According to TPSS, bismuth diselenide (#72) has a theoretical energy band gap of 0.0 eV.
At the vdW-DF3-opt2 level, Ta3C2 (#164) shows a theoretical energy band gap of 0.0 eV.
At the r2SCAN level, Pt2SiGe3 (#224) shows a theoretical energy band gap of 0.0 eV.
At the LDA level, CdInGaSnAs4 (I-4) shows a theoretical energy band gap of 0.0 eV.